First-principles data

According to ωB97M(2)//PBE0-D3(BJ), the gas-phase reaction [IrCl(PF3)2]2 → 2 IrCl(PF3)2 (remark: not checked against measurements) has an enthalpy change of dissociation at 298 K of 251.3 kJ/mol.